DFT results

At the r²SCAN level, CoRh2Pd12 (C2/m, monoclinic) (remark: doubtful) shows a spin polarisation near the Fermi level of -33.82 %.
According to HSE, a (11-20)-oriented surface of NiCo2Ge2 (P-6m2, hexagonal) (3.9 Å film) (remark: not the ground state; doubtful) has a spin polarisation near the Fermi level of 67.97 %.
At the r²SCAN level, the (111) surface of PuGe3 (Pm-3m) (9.7 Å film) (remark: not the ground state) shows a spin polarisation near the Fermi level of 43.73 % and a largest spin moment on one atom of 5.061 μB.
According to HSE, a (111)-oriented slab of Ir3Rh (about 9 Å thick, with Fe for the outermost Rh) has a spin polarisation near the Fermi level of 6.34 % and a largest spin moment on one atom of 3.743 μB.
According to HSE12, a Mn(Fe)⁰ center in Hf2Mn3Fe (R-3m, rhombohedral) (24-atom cell) has a spin polarisation near the Fermi level of 26.09 %, a net spin moment of the cell of 42.02 μB and a largest spin moment on one atom of 3.607 μB.
According to TM, YbCoNiSi2 (F222, orthorhombic) (remark: 4f moments left out) has a spin polarisation near the Fermi level of 14.12 % and a largest spin moment on one atom of 0.372 μB.
At the WC level, a (100)-oriented slab of MnAu3 (about 8 Å thick) shows a spin polarisation near the Fermi level of -30.82 % and a largest spin moment on one atom of 4.382 μB.
At the HISS level, a Eu(Sr) center (14-fold site) in Sr5Bi3 (P6_3/mcm, hexagonal) (1 in 20) shows a spin polarisation near the Fermi level of 1.64 % and a largest spin moment on one atom of 7.043 μB.
At the HSE12s level, a Sn(Al) center (site 1 of 4) in NiCu5Al4 (P3m1, trigonal) (8.33% Sn) shows a spin polarisation near the Fermi level of -3.84 % and a largest spin moment on one atom of 1.391 μB.
At the HSE level, a Mg(Si) center in CoNiSi (Pnma, orthorhombic) (1 in 8) shows a spin polarisation near the Fermi level of 1.77 %.
According to r²SCAN, CeZn5 (P6/mmm, hexagonal) (remark: doubtful) has a spin polarisation near the Fermi level of 53.15 %.
According to r²SCAN, an Y(V)⁰ center in YV2Pd9 (P4/mmm, tetragonal) (24-atom cell) (remark: doubtful) has a spin polarisation near the Fermi level of 38.35 % and a net spin moment of the cell of 2.972 μB.
At the WC level, a (100)-oriented surface of CoIn5 (I4/mcm, tetragonal) (3.5 Å film) (remark: doubtful: the smearing may have much effect on the result) shows a spin polarisation near the Fermi level of 0.80 % and a largest spin moment on one atom of 0.101 μB.
According to vdW-DF2, a Pb(Al) center in Co2Cu2Al (R-3m, rhombohedral) (1 in 7) has a spin polarisation near the Fermi level of -35.91 % and a largest spin moment on one atom of 1.104 μB.
According to r²SCAN, a Ru(Ti) center in orthorhombic lanthanum titanium trioxide (1 in 8) has a spin polarisation near the Fermi level of 79.97 %.
At the DFT-LDA level, an As(Se) center (next to 1 Hf and 2 Ti) in a sheet of Hf2Ti2VSe10 (5% As) (remark: doubtful: the cells may differ in a second way, such as a distortion that only some of them made, so their differences needn't come from the stated change) shows a spin polarisation near the Fermi level of 5.36 %, a net spin moment of the cell of 0.425 μB and a largest spin moment on one atom of 0.360 μB.